First-principles data

According to DFT (PBEsol), the (101) facet of Ba2CaCu2O6Zn (space group #123) (3.7-Å-thick slab) has a surface energy σ of 0.72 J m⁻². At the r2SCAN meta-GGA level, the (11-20) surface of Hf4AuZnC2 (space group P-6m2) (4.9 Å film) shows a surface energy σ of 2.20 J m⁻². At the r2SCAN meta-GGA level, the (001) facet of N3WY (space group #63) (9.0-Å-thick slab) shows a surface energy σ of 1.28 J m⁻². At the DFT (PBEsol) level, the (001) facet of Ca5Pt2 (space group #15) (11.2-Å-thick slab) shows a surface energy σ of 0.81 J m⁻². According to SevenNet-l3i5 (machine-learned potential), the (100) facet of BNbW (space group #63) (6.5-Å-thick slab) has a surface energy σ of 3.69 J m⁻². At the r2SCAN meta-GGA level, the (100) facet of Ni4O5Zn (space group #12) (12.8-Å-thick slab) (remark: not the ground state; doubtful) shows a surface energy σ of 2.07 J m⁻². At the PBEsol+D3(BJ) level, the (11-20) surface of KN3 (space group R-3m) (10.3 Å film) (remark: doubtful: it includes the strain energy of another functional's geometry) shows a surface energy σ of 0.25 J m⁻². At the EAM (force field) level, the (100) surface of Co2NiCu (space group I-4m2) (5.3 Å film) shows a surface energy σ of 1.89 J m⁻².